Q: What does DFT-r2SCAN give for KNa2NiO2 (P21/c)?
A: The volume per atom is 16.4 Å³/atom.